With ωB97M-V with measured sublimation enthalpies and rev-vdW-DF2's formation energy of the solid, we obtain for the reaction Cu(acac)2(g) + 3/2 [AlI3]2(g) + 5/2 H2(g) → CuAl(s) + 2 Al(acac)I2(g) + 5 HI(g) (acac: acetylacetonate) (remark: this method missed its lab check) a reaction enthalpy at 298 K of 0.32 eV.

With ωB97M(2) with measured sublimation enthalpies, we obtain for the reaction PtF6(g) + 3 SiH(CH3)3(g) → Pt(s) + 3 SiF(CH3)3(g) + 3 HF(g) (remark: the same calculation in ωB97M-V missed its lab check) a reaction enthalpy at 298 K of -15.09 eV.

Calculations on the reaction Ni(acac)2(g) → Ni(s) + 5/2 C2H4(g) + 4 CO(g) + CH4(g) (acac: acetylacetonate) with ωB97M(2) with measured sublimation enthalpies (remark: the same calculation in ωB97M-V missed its lab check) yield a reaction enthalpy at 298 K of 4.17 eV.

With ωB97M(2) with measured sublimation enthalpies and rev-vdW-DF2's formation energy of the solid, we obtain for 5 Ti(CH₃)Cl₃(g) + 3 SiCl₄(g) + 16 H₂(g) → Ti₅Si₃(s) + 5 CH₄(g) + 27 HCl(g) (remark: the same calculation in ωB97M-V missed its lab check) a reaction enthalpy at 298 K of 14.58 eV.

With ωB97M(2) with measured sublimation enthalpies and rev-vdW-DF2's formation energy of the solid, we obtain for the reaction Ni(iPr-amd)2(g) + Al(CH3)3(g) → NiAl(s) + HiPr-amd(g) + CH3CHCH2(g) + 5/3 CH3CCH(g) + CH3CN(g) + HCN(g) + 25/6 H2(g) (HiPr-amd: N,N'-diisopropylacetamidine, iPr-amd: N,N'-diisopropylacetamidinate) (remark: the same calculation in ωB97M-V missed its lab check) a reaction enthalpy at 298 K of 5.05 eV.

Calculations on the reaction WCl6(g) + (CH3)3CNH2(g) → W(s) + CH3CCH(g) + HCN(g) + 6 HCl(g) with ωB97M-V with measured sublimation enthalpies (remark: this method missed its lab check) yield a reaction enthalpy at 298 K of 4.30 eV.

Calculations on the reaction MoCp(CO)2(NO)(g) + 1/2 CH3CH(CH3)OH(g) → Mo(s) + 1/2 CpH(g) + 1/2 CH3C(CH3)O(g) + 5/8 CH2CHCCH(g) + 3/2 CO2(g) + 1/2 HCN(g) + 1/4 N2(g) with ωB97M-V with measured sublimation enthalpies (remark: this method missed its lab check) yield a reaction enthalpy at 298 K of -0.98 eV.

Calculations on the reaction Ru(CH2CHCHCH2)(PhEt)(g) + 2 CH3OH(g) → Ru(s) + 6 C2H4(g) + 2 CO(g) (PhEt: ethylbenzene) with ωB97M-V with measured sublimation enthalpies (remark: this method missed its lab check) yield a reaction enthalpy at 298 K of 2.71 eV.